According to DFT-r2SCAN, HfMn₄Al₈ (I4/mmm, no. 139) has a net magnetic moment μ of 0.7 μ_B/atom. According to DFT-r2SCAN, Ni₅Pt₆Ga (Cmmm, no. 65) has a net magnetic moment μ of 0.5 μ_B/atom. At the DFT-r2SCAN level, Sc₁₀Sn₃As₃ (P6̄2m, no. 189) shows a net magnetic moment μ of 0.0 μ_B/atom. At the DFT-r2SCAN level, ZrMn₃Zn₉ (C2/m, no. 12) shows a net magnetic moment μ of 0.0 μ_B/atom.